Simulation summary

r2SCAN+U gives AgV(SO4)2 (R-3) an electron DOS effective mass of 4.8 m_e, an effective conduction band density of states (300 K) of 2.7e+20 per cm³, a CB1–CB2 separation within the CBM spin channel of 1.71 eV, a separation between the spin-up and spin-down conduction band minima of 1.27 eV, a hole mass of 5.7 m_e and a density-of-states mass m_d* for holes of 7.1 m_e. r2SCAN+rVV10 predicts that EuSn2I6 (R-3m) has a magnetic moment on the europium atom of 6.92 μB. r2SCAN+rVV10 gives C6H9Br2IN2 (P-1) a formation energy of -0.19 eV per atom. r2SCAN+rVV10 predicts that La3GeBi (Cmcm) has a 4p-projected electron count per Ge site in the occupied bands of 2.9, a band center ε_4p − E_F of occupied Ge states of -1.65 eV, a 6s-projected electron count per Bi site in the occupied bands of 1.6, a band center ε_6s − E_F of occupied Bi states of -10.79 eV, a 6p-projected electron count per Bi site in the occupied bands of 3.7 and a band center ε_6p − E_F of occupied Bi states of -2.36 eV. DFT (r2SCAN) gives Li4RhTiO6 (C2) an energy above hull (E_hull) of 17 meV atom⁻¹, a cohesive energy of the solid of 5.00 eV per atom and a crystal density of 4.31 g/cm3. DFT (r2SCAN) predicts that Ti4Rh3 (R-3) has an imaginary part of the interband dielectric function at 0.5 eV of 106, an imaginary part of the interband dielectric function at 0.75 eV of 81, an imaginary part of the interband dielectric function at 1 eV of 54, an imaginary part of the interband dielectric function at 1.25 eV of 45, an imaginary part of the interband dielectric function at 1.5 eV of 36 and an imaginary part of the interband dielectric function at 2 eV of 18. r2SCAN shifted to the HSE06 gap predicts that NaH3As2O7 (C2/m) has a long-wavelength refractive index of 1.63, a high-frequency dielectric constant ε_∞ of 2.65, an index of refraction n for 589 nm light of 1.64, a long-wavelength birefringence of 0.018, a 589 nm birefringence of 0.019 and an Abbe number (ν_d) of 57. DFT (r2SCAN) predicts that La2Ta2O5Se2 (I4/mmm) has a resistivity–mean free path product along the worst axis of 165 ×10⁻¹⁶ Ω m² and a spin polarization of the current of 41 %. hybrid DFT (HSE06) gives MnGeOTe (P21/m) a calculated direct band gap of 1.82 eV and a calculated band-gap energy (incl. SOC) of 1.29 eV. r2SCAN+rVV10 predicts that CsAcMnS4 (P2_1/m) has a V/N of 29.1 A^3/atom. DFT (r2SCAN) predicts that Ba2(HF2)(PF6)F2 (P-1) has a splitting of the top two valence bands of 0.15 eV. DFT (r2SCAN) gives AgHfTeO6 (C2/c) an electron effective mass along an axis tilted 15 degrees from [101] of 1.3 m_e, an electron effective mass along b of 2.7 m_e and an electron effective mass along an axis tilted 17 degrees from [10−1] of 10 m_e.